Calculations on an O dangling bond (backed by one Ge) with added H near the interface of GeO2 on Ge(001) (5.0 Å into the amorphous GeO2 from interface 2) with r²SCAN (remark: one site in one model; a lower structure may be missing; not checked against measurements) yield an E_B for H relative to H_i 5.0 Å into a-GeO2 (E_F at Ge VBM, E_B > 0 bound) of 2.79 eV, an energy gained by binding H, relative to interstitial H 5.0 Å into a-GeO2, for E_F at the centre of the Ge gap of 2.79 eV and a H binding energy, E_F at the bottom of the Ge conduction band, reference interstitial H 5.0 Å into amorphous GeO2, positive when bound of 2.74 eV.